Calculated properties

α-Co (P63/mmc) was studied in PBEsol, where its unit cell dimension a equals 2.454 Å, its c equals 3.961 Å, its theoretical density equals 9.472 g cm⁻³ and its mean nearest-neighbour (NN) spacing equals 2.435 Å. Experimentally, it has a = 2.506, c = 4.069 Å (hcp) and a density of 8.9 g/cm³ (α, hexagonal).

Sc2PbSnO6 (R3) was studied in PBEsol, where its unit cell dimension a equals 5.535 Å, its c equals 14.67 Å, its theoretical density equals 6.550 g cm⁻³, its mean nearest-neighbour (NN) spacing equals 2.098 Å, its shortest center-to-vertex distance in the Sc coordination polyhedron equals 2.035 Å and its maximum distance from Sc to its first-shell neighbors equals 2.230 Å.